With hybrid DFT (HSE06), we obtain for a (110)-oriented surface of tungsten manganese silicide WMn2Si in Fm-3m (t_film = 4.1 Å) a density of states within about 0.2 eV of the Fermi level of 0.451 states/eV per atom, a spin polarisation near the Fermi level of 23.71 % and a largest spin moment on one atom of 3.440 μB. Calculations on a (100)-oriented surface of yttrium nickel germanide YNiGe2 in Cmcm (t_film = 8.1 Å) with DFT (PBEsol) yield a density of states within about 0.2 eV of the Fermi level of 0.570 states/eV per atom.